Calculated properties

## hcp manganese (P6₃/mmc, no. 194)
MEAM (force field) results
energy per atom referenced to the P4132 structure: -2.51 meV per atom